{"compound": "B2PN", "space_group": "#122", "method": "PET-MAD-S 1.6 (machine-learned potential)", "lowest optical-branch frequency at the BZ center (negative for an imaginary mode) [1/cm]": 408.3}
{"compound": "Zn2HgN6F6", "space_group": "#12", "method": "r²SCAN", "remark": "doubtful: it includes the strain energy of another functional's geometry", "ΔE_f [eV/atom]": -1.3}
{"compound": "In2Pb", "space_group": "Fm-3m", "method": "vdW-DF-cx", "mean carrier speed at the Fermi energy [10⁵ m/s]": 6.832, "second-order elastic constant C11 [GPa]": 36.22, "second-order elastic constant C12 [GPa]": 34.45, "second-order elastic constant C44 [GPa]": 0.14}
{"compound": "Ga8TeSe4S3", "space_group": "#156", "system": "at 1 GPa", "method": "HSE06+D3", "computed E_g [eV]": 1.1}
{"compound": "CaZrN2", "space_group": "P4/mmm", "system": "P2/m order with 67% unlike pairs", "method": "r²SCAN", "ρ [g cm⁻³]": 5.105, "mean nearest-neighbour (NN) spacing [angstrom]": 2.313}
{"compound": "Zr4In2AlGa", "space_group": "#65", "system": "+1% biaxial strain in the (001) plane", "method": "r²SCAN", "electronic density of states near the Fermi level (within about 0.4 eV) [states/eV per atom]": 0.611, "E(ε) − E(0) [meV atom⁻¹]": 2.733, "average of the two in-plane principal stresses (tension taken as positive) [GPa]": 2.110}
{"compound": "MgCd3S3Se", "space_group": "#47", "system": "+0.75% biaxial strain in the (100) plane", "method": "HSE06", "computed lowest direct band-gap energy E_dir [eV]": 0.980, "E(ε) − E(0) [meV atom⁻¹]": 0.737, "average of the two in-plane principal stresses (tension taken as positive) [GPa]": 1.035}
{"compound": "Ru3AgCo3", "space_group": "R3m", "method": "PET-OMat-S (machine-learned potential)", "second-order elastic constant C44 [GPa]": 69.89, "Poisson's ratio (Hill)": 0.293, "polycrystalline P-wave velocity [km/s]": 5.469, "S-wave velocity of the polycrystalline material [km/s]": 2.961, "θ_D from elastic constants [K]": 415.8}